r²SCAN predicts that ZnRu4Zr3 (P4/mmm) has an interband ε2 (3 eV) of 21 and an interband ε2 (5 eV) of 13.
r²SCAN gives InZnPt2 (I4/mmm) an interband ε2 (0.5 eV) of 14, an interband ε2 (0.75 eV) of 12, an interband ε2 (1 eV) of 13, an interband ε2 (1.25 eV) of 11, an interband ε2 (1.5 eV) of 9.8 and an interband ε2 (2 eV) of 8.1.
r²SCAN gives Nb4Ga2N (Pbam) an interband ε2 (0.5 eV) of 50, an interband ε2 (0.75 eV) of 36, an interband ε2 (1 eV) of 31, an interband ε2 (1.25 eV) of 26, an interband ε2 (1.5 eV) of 26 and an interband ε2 (2 eV) of 24.
r²SCAN gives NaPd6InO8 (Pm-3) an interband ε2 (3 eV) of 9.6 and an interband ε2 (5 eV) of 4.8.
r2SCAN+rVV10 predicts that BiYLaTe (R3m) has an interband ε2 (0.5 eV) of 2.9, an interband ε2 (0.75 eV) of 1.0, an interband ε2 (1 eV) of 0.61, an interband ε2 (1.25 eV) of 0.87, an interband ε2 (1.5 eV) of 3.0 and an interband ε2 (2 eV) of 5.5.
r²SCAN predicts that In4Cu2Ca3 (C2/m) has an interband ε2 (0.5 eV) of 46, an interband ε2 (0.75 eV) of 28, an interband ε2 (1 eV) of 22, an interband ε2 (1.25 eV) of 32, an interband ε2 (1.5 eV) of 27 and an interband ε2 (2 eV) of 19.
r²SCAN predicts that InPt4Rh (C2/m) has an interband ε2 (3 eV) of 12 and an interband ε2 (5 eV) of 5.5.
r²SCAN gives RuCo2Hf3 (P4/mmm) an interband ε2 (3 eV) of 19 and an interband ε2 (5 eV) of 14.
r²SCAN predicts that SnZn4Sr2Si3 (P-4m2) has an interband ε2 (3 eV) of 24 and an interband ε2 (5 eV) of 6.3.
r2SCAN+rVV10 gives BiAg2AsTe4 (P2/m) an interband ε2 (0.5 eV) of 4.8, an interband ε2 (0.75 eV) of 2.8, an interband ε2 (1 eV) of 7.2, an interband ε2 (1.25 eV) of 26, an interband ε2 (1.5 eV) of 70 and an interband ε2 (2 eV) of 71.
r²SCAN predicts that AlNiCoZr (F-43m) has an interband ε2 (0.5 eV) of 11, an interband ε2 (0.75 eV) of 16, an interband ε2 (1 eV) of 15, an interband ε2 (1.25 eV) of 14, an interband ε2 (1.5 eV) of 15 and an interband ε2 (2 eV) of 32.
r²SCAN predicts that In2Zn4Sr3 (C2/m) has an interband ε2 (0.5 eV) of 66, an interband ε2 (0.75 eV) of 36, an interband ε2 (1 eV) of 29, an interband ε2 (1.25 eV) of 29, an interband ε2 (1.5 eV) of 26 and an interband ε2 (2 eV) of 12.